First-principles data

## HgCd2Te3 in Cc, monoclinic
r2SCAN+rVV10 results
ρ: 6.46 g/cc
formation energy with respect to competing phases: 4 meV atom⁻¹
atomisation energy per atom: 2.21 eV atom⁻¹